sodium scandium titanium sulfide Na2Sc2TiS6 (C2/m) by DFT (r2SCAN) -> enthalpy of formation -1.9 eV per atom